First-principles data

Hf4Al2CO in P-3m1 by MACE-MPA-0 (machine-learned potential) -> volume 16.1 Å³/atom
Hg₃ScC in Pm3̄m by DFT-PBE -> volume 21.0 Å³/atom
ZrTiO$_{4}$ in I$\bar{4}$m2, #119, ε$_{biax}$ = -1% in the (001) plane by DFT-PBE -> mean electron effective mass 0.79 m_e
Sn$_{2}$Si$_{3}$C$_{4}$Ge in P3m1, #156 by SevenNet-l3i5 (machine-learned potential) (remark: doubtful: it includes the strain energy of another functional's geometry) -> formation energy 0.18 eV/atom
W$_{3}$MoSe$_{8}$ in P$\bar{6}$m2, #187, ε$_{biax}$ = +0.5% in the (0001) plane by GFN1-xTB (tight binding) -> mean electron effective mass 1.04 m_e
WVS₄, nanosheet, isotropic in-plane strain of -1.5% by DFT-PBEsol -> density of states within about 0.2 eV of the Fermi level 0.557 states/eV per atom, energy relative to the unstrained cell 7.353 meV/atom, mean in-plane stress, positive in tension -2.419 N/m
SnSi$_{2}$ in P3m1, #156 by RPBE -> volume 26.1 Å³/atom
Al4P3As in Amm2, +2.4% uniaxial strain along [010] by DFT-PBEsol -> lowest optical phonon at the zone centre (negative if imaginary) 84.64 cm⁻¹
K3Ta2NbS9 in P4/mmm by DFT-PBEsol -> density of states within about 0.4 eV of the Fermi level 0.324 states/eV per atom
LiMgPt$_{4}$ in P$\bar{6}$, #174, ε$_{biax}$ = +1.2% in the (0001) plane by LAK -> density of states within about 0.2 eV of the Fermi level 0.451 states/eV per atom
B20 CoGe, under an applied pressure of 2 GPa by DFT (LDA) -> lowest optical phonon at the zone centre (negative if imaginary) 148.0 cm⁻¹
BaSr$_{2}$MgGe$_{2}$O$_{8}$ in P$\bar{3}$m1, #164, ε$_{biax}$ = -3% in the (0001) plane by r2SCANh -> calculated band gap 5.45 eV
SrBaZr$_{2}$O$_{6}$ in P4/mmm, #123 by LDA (VWN) -> calculated band gap 3.14 eV
Pd$_{6}$GeSi$_{2}$ in P$\bar{6}$2m, #189, (0001)-plane biaxial strain: +3%, cell clamped out of plane by MACE-MPA-0 (machine-learned potential) -> energy relative to the unstrained cell 28.68 meV/atom, mean in-plane stress, positive in tension 9.521 GPa
Mg2AsCl in P3m1 by PBE+D3(BJ) -> volume 22.8 Å³/atom
MoTaN$_{2}$ in P4/mmm, #123 by r2SCAN+rVV10 (remark: doubtful) -> density of states within about 0.2 eV of the Fermi level 0.530 states/eV per atom